First-principles data

- Pt<sub>2</sub>LaBaSb<sub>2</sub> (P-3m1): r2SCAN+rVV10 shear modulus 30.5 GPa, Young's modulus 81.1 GPa, Poisson ratio 0.33, density 9.20 g/cm³, hydrostatic bulk modulus 74.7 GPa, universal anisotropy index 0.56
- Ba2PtIrN2 (Pmmm): r²SCAN shear modulus 46.9 GPa, Young's modulus 123 GPa, Poisson ratio 0.31, density 9.17 g/cm³, hydrostatic bulk modulus 100 GPa, universal anisotropy index 2.3
- AlFe<sub>4</sub>Y (F-43m): r²SCAN shear modulus 44.7 GPa, Young's modulus 113 GPa, Poisson ratio 0.27, density 6.26 g/cm³, hydrostatic bulk modulus 81.2 GPa, universal anisotropy index 0.81
- CuIrY (Imma): r²SCAN shear modulus 54.6 GPa, Young's modulus 147 GPa, Poisson ratio 0.34, density 11.2 g/cm³, hydrostatic bulk modulus 153 GPa, universal anisotropy index 0.62
- EuHg3 (P63/mmc): r²SCAN shear modulus 13.0 GPa, Young's modulus 35.4 GPa, Poisson ratio 0.36, density 12.1 g/cm³, hydrostatic bulk modulus 41.7 GPa, universal anisotropy index 0.16
- La4Zn2N (C2/m): r²SCAN shear modulus 17.8 GPa, Young's modulus 47.4 GPa, Poisson ratio 0.33, density 6.36 g/cm³, hydrostatic bulk modulus 45.9 GPa, universal anisotropy index 0.73
- K3B3O4(OH)4·2H2O (Cmc21): r²SCAN shear modulus 15.2 GPa, Young's modulus 40.2 GPa, Poisson ratio 0.32, density 2.21 g/cm³, hydrostatic bulk modulus 36.8 GPa, universal anisotropy index 0.57; vs observed: K3B3O6(H2O)4 (phase not stated): density 2.24 g/cm³ (single crystal, X-ray density)
- NaTiSe2 (R-3m): r²SCAN shear modulus 33.8 GPa, Young's modulus 83.2 GPa, Poisson ratio 0.23, density 4.48 g/cm³, hydrostatic bulk modulus 51.5 GPa, universal anisotropy index 0.49
- Hf4ZrCo5 (P4/mmm): r²SCAN shear modulus 81.4 GPa, Young's modulus 206 GPa, Poisson ratio 0.27, density 11.4 g/cm³, hydrostatic bulk modulus 148 GPa, universal anisotropy index 0.01
- InPtBa<sub>2</sub>O<sub>6</sub> (Fm-3m): r²SCAN shear modulus 80.2 GPa, Young's modulus 205 GPa, Poisson ratio 0.28, density 8.08 g/cm³, hydrostatic bulk modulus 154 GPa, universal anisotropy index 0.04
- calcium metatantalate (C2/m): r²SCAN shear modulus 56.6 GPa, Young's modulus 145 GPa, Poisson ratio 0.28, density 6.68 g/cm³, hydrostatic bulk modulus 103 GPa, universal anisotropy index 0.90
- SrAs<sub>4</sub> (P4<sub>1</sub>2<sub>1</sub>2): r2SCAN+rVV10 shear modulus 10.7 GPa, Young's modulus 29.2 GPa, Poisson ratio 0.36, density 4.36 g/cm³, hydrostatic bulk modulus 32.7 GPa, universal anisotropy index 1.1
- IrRuCr<sub>4</sub> (F-43m): r²SCAN shear modulus 148 GPa, Young's modulus 381 GPa, Poisson ratio 0.29, density 11.5 g/cm³, hydrostatic bulk modulus 300 GPa, universal anisotropy index 0.16
- Y2SiO4Se (Pbcm): r²SCAN shear modulus 66.3 GPa, Young's modulus 167 GPa, Poisson ratio 0.26, density 5.14 g/cm³, hydrostatic bulk modulus 117 GPa, universal anisotropy index 0.10; vs observed: density 5.187 g/cm³ (orthorhombic, calculated from X-ray cell)
- ZnBeSe2 (R3m): r²SCAN shear modulus 39.1 GPa, Young's modulus 99.2 GPa, Poisson ratio 0.27, density 4.83 g/cm³, hydrostatic bulk modulus 70.9 GPa, universal anisotropy index 0.53
- C<sub>7</sub>H<sub>3</sub>BrFNO<sub>3</sub> (P2<sub>1</sub>): r2SCAN+rVV10 shear modulus 7.5 GPa, Young's modulus 19.4 GPa, Poisson ratio 0.29, density 2.17 g/cm³, hydrostatic bulk modulus 14.3 GPa, universal anisotropy index 5.7
- GaPd<sub>8</sub>Ge<sub>2</sub> (C2/m): r²SCAN shear modulus 31.2 GPa, Young's modulus 87.8 GPa, Poisson ratio 0.41, density 10.7 g/cm³, hydrostatic bulk modulus 157 GPa, universal anisotropy index 0.90
- rock salt erbium phosphide: r²SCAN shear modulus 69.3 GPa, Young's modulus 167 GPa, Poisson ratio 0.21, density 7.48 g/cm³, hydrostatic bulk modulus 94.9 GPa, universal anisotropy index 0.40; vs observed: density 7.472 g/cm³ (X-ray)
- In<sub>2</sub>MgY<sub>3</sub> (P4/mmm): r²SCAN shear modulus 30.1 GPa, Young's modulus 76.8 GPa, Poisson ratio 0.27, density 5.40 g/cm³, hydrostatic bulk modulus 56.6 GPa, universal anisotropy index 3.0
- Tl<sub>3</sub>Ca<sub>7</sub>N<sub>2</sub> (Cmmm): r²SCAN shear modulus 32.8 GPa, Young's modulus 79.9 GPa, Poisson ratio 0.22, density 5.21 g/cm³, hydrostatic bulk modulus 46.8 GPa, universal anisotropy index 0.45
- HgCd2Te3 (Cmc21): r2SCAN+rVV10 shear modulus 13.0 GPa, Young's modulus 35.3 GPa, Poisson ratio 0.36, density 6.45 g/cm³, hydrostatic bulk modulus 42.5 GPa, universal anisotropy index 0.31
- Bi2In2Se5 (P-3m1): r2SCAN+rVV10 shear modulus 19.2 GPa, Young's modulus 49.7 GPa, Poisson ratio 0.29, density 7.09 g/cm³, hydrostatic bulk modulus 38.2 GPa, universal anisotropy index 0.80
- La6S5 (C2/m): r2SCAN+rVV10 shear modulus 37.3 GPa, Young's modulus 95.6 GPa, Poisson ratio 0.28, density 5.49 g/cm³, hydrostatic bulk modulus 72.9 GPa, universal anisotropy index 1.3
- Bi2Sn3S6 (C2/m): r2SCAN+rVV10 shear modulus 21.4 GPa, Young's modulus 54.1 GPa, Poisson ratio 0.26, density 5.73 g/cm³, hydrostatic bulk modulus 36.6 GPa, universal anisotropy index 0.85